Ba2BeP2 in Ibam, no. 72 was studied in r2SCAN, where its bulk modulus B equals 42 GPa. Within r2SCAN, ScMnSi in P-62m, no. 189 is found to have a bulk modulus B of 97 GPa. Ag2GaAlS4 in I-4 was studied in r2SCAN, where its bulk modulus B equals 69 GPa. MnFeO2 in C2/m, no. 12 was studied in r²SCAN+U, where its bulk modulus B equals 162 GPa. Within r²SCAN+rVV10, rock-salt scandium monophosphide is found to have a bulk modulus B of 105 GPa. Hf2W4Co6Si in R-3m, no. 166 was studied in r2SCAN, where its bulk modulus B equals 263 GPa. Within r2SCAN, Ba2SiP4 in I-42d, no. 122 is found to have a bulk modulus B of 53 GPa. Within r2SCAN, CrOsO4 in Pnc2, no. 30 is found to have a bulk modulus B of 234 GPa.